Formula  Symmetry  System  Method  Remark  Result
Y4PSb3  Cmmm  on the lattice of Sc4PSb3  r2SCAN  -  electronic density of states near the Fermi level (within about 0.2 eV) 0.119 states/eV per atom
TiMo2Nb3C3 (titanium molybdenum niobium carbide)  R3  -  HSE12  -  electronic density of states near the Fermi level (within about 0.2 eV) 0.320 states/eV per atom
Mo2VC (molybdenum vanadium carbide)  P63/mmc  -  SCAN+rVV10  -  electronic density of states near the Fermi level (within about 0.2 eV) 0.539 states/eV per atom; spin polarization around the Fermi energy 24.36 %; maximum local spin moment 1.032 Bohr magnetons
Ti2Co  I4/mmm  at 4 GPa  OFR2  -  electronic density of states near the Fermi level (within about 0.2 eV) 0.785 states/eV per atom; avg. Fermi velocity v_F 3.287 10⁵ m/s; spin polarization around the Fermi energy -0.31 %; maximum local spin moment 0.716 Bohr magnetons
AlIn3P2Sb2  P3m1  in the unit cell of Ga3AlP2Sb2  PBEsol  -  electronic density of states near the Fermi level (within about 0.2 eV) 0.124 states/eV per atom
Heusler ScCu2In  Fm-3m  -  LDA+SOC  -  electronic density of states near the Fermi level (within about 0.2 eV) 0.350 states/eV per atom; avg. Fermi velocity v_F 6.079 10⁵ m/s
CrTaSiC3  P3m1  in the unit cell of TaMoSiC3  LDA  -  electronic density of states near the Fermi level (within about 0.2 eV) 0.487 states/eV per atom; spin polarization around the Fermi energy 22.69 %; maximum local spin moment 1.650 Bohr magnetons
NbHfCN  R3m  -  TM  -  electronic density of states near the Fermi level (within about 0.2 eV) 0.334 states/eV per atom; avg. Fermi velocity v_F 6.650 10⁵ m/s
intermetallic Mo2IrRh  P4/mmm  biaxially strained by +0.8% in the (001) plane  PBEsol+SOC  -  electronic density of states near the Fermi level (within about 0.2 eV) 0.542 states/eV per atom; avg. Fermi velocity v_F 6.586 10⁵ m/s
TiMoSi4  F222  -  rev-vdW-DF2  -  electronic density of states near the Fermi level (within about 0.2 eV) 0.351 states/eV per atom
scandium monosulfide  P63/mmc  -  OFR2  -  electronic density of states near the Fermi level (within about 0.2 eV) 0.567 states/eV per atom; avg. Fermi velocity v_F 4.160 10⁵ m/s
CoBiTe (cobalt bismuth telluride)  Pmn21  -  r2SCAN  -  electronic density of states near the Fermi level (within about 0.2 eV) 0.388 states/eV per atom
intermetallic SrYPtGa  Amm2  -  HSE06  -  electronic density of states near the Fermi level (within about 0.2 eV) 0.491 states/eV per atom; avg. Fermi velocity v_F 4.270 10⁵ m/s; VRH shear modulus G 22.97 GPa; isotropic Young's modulus in the Voigt–Reuss–Hill (VRH) scheme 59.95 GPa; Voigt-Reuss-Hill Poisson ratio ν_VRH 0.305; aggregate compressional wave velocity V_P 3.434 km/s
Fe3NiB2  Fmm2  -  optB86b-vdW  -  electronic density of states near the Fermi level (within about 0.2 eV) 0.719 states/eV per atom; spin polarization around the Fermi energy -18.46 %; maximum local spin moment 2.088 Bohr magnetons
intermetallic Ru2RhAl3  Cmmm  in the unit cell of Ru2NiAl3  HSE06  -  electronic density of states near the Fermi level (within about 0.2 eV) 0.284 states/eV per atom
intermetallic Pd2PtAl3  P4/mmm  -  HSE12s  -  electronic density of states near the Fermi level (within about 0.2 eV) 0.254 states/eV per atom
B11 AgTi  P4/nmm  +1.2% shear, axes [100] and [001]  optB88-vdW  -  electronic density of states near the Fermi level (within about 0.2 eV) 0.520 states/eV per atom; avg. Fermi velocity v_F 3.673 10⁵ m/s; elastic strain energy 0.404 meV per atom; shear stress component 0.639 GPa
Zr3ZnC (zirconium zinc carbide)  Pm-3m  -  r2SCAN-L  -  electronic density of states near the Fermi level (within about 0.2 eV) 0.503 states/eV per atom
intermetallic AgAl5  P4/mmm  -  LDA (VWN)  -  electronic density of states near the Fermi level (within about 0.2 eV) 0.373 states/eV per atom
intermetallic TaW4Ru  Cmm2  -  vdW-DF2  -  electronic density of states near the Fermi level (within about 0.2 eV) 0.906 states/eV per atom
intermetallic Hf2PdAg  P4/mmm  in the unit cell of Lu2PdAg  LDA+U+SOC  -  electronic density of states near the Fermi level (within about 0.2 eV) 1.128 states/eV per atom
intermetallic SrLa  P-3m1  in the unit cell of CaLa  r2SCAN-L  -  electronic density of states near the Fermi level (within about 0.2 eV) 1.333 states/eV per atom
FeV2S6 (iron vanadium sulfide)  C2/m  -  rVV10  -  electronic density of states near the Fermi level (within about 0.2 eV) 0.434 states/eV per atom
intermetallic MnIr7  Fm-3m  -  PBEsol  not the ground state  electronic density of states near the Fermi level (within about 0.2 eV) 0.911 states/eV per atom; spin polarization around the Fermi energy 23.93 %; VRH shear modulus G 235.7 GPa; isotropic Young's modulus in the Voigt–Reuss–Hill (VRH) scheme 575.7 GPa; elastic tensor component C11 587.7 GPa; elastic tensor component C12 223.0 GPa
MgPd2Ag  P4/mmm  -  r2SCAN+rVV10  -  electronic density of states near the Fermi level (within about 0.2 eV) 0.227 states/eV per atom; avg. Fermi velocity v_F 9.672 10⁵ m/s
Si2Ge3C  Imm2  +1.5% shear strain between [010] and [100]  PBEsol+SOC  -  electronic density of states near the Fermi level (within about 0.2 eV) 0.044 states/eV per atom
intermetallic SrAg  R-3m  -  r2SCAN  -  electronic density of states near the Fermi level (within about 0.2 eV) 0.564 states/eV per atom; avg. Fermi velocity v_F 5.580 10⁵ m/s
Y4SbS3  Cmmm  -  HISS  -  electronic density of states near the Fermi level (within about 0.2 eV) 0.324 states/eV per atom
intermetallic AgLaCuGa2  I-4m2  in the unit cell of MgLaCuGa2  HSE06  -  electronic density of states near the Fermi level (within about 0.2 eV) 0.583 states/eV per atom
intermetallic ScZrRuCo  P4mm  biaxially strained by -1.2% in the (100) plane  HSE06  -  electronic density of states near the Fermi level (within about 0.2 eV) 0.259 states/eV per atom; elastic strain energy 2.365 meV per atom; average in-plane stress (tensile positive) -3.599 GPa
LaCaSi4  P6/mmm  -  rSCAN  -  electronic density of states near the Fermi level (within about 0.2 eV) 0.485 states/eV per atom
Ti3C2N  I4/mmm  in the unit cell of Zr3C2N  PBEsol  -  electronic density of states near the Fermi level (within about 0.2 eV) 0.362 states/eV per atom